DFT results

[r²SCAN] UNTe (P4/nmm): minimum uranium–nitrogen bond distance d_min = 2.26 angstrom, minimum uranium–tellurium bond distance d_min = 3.24 angstrom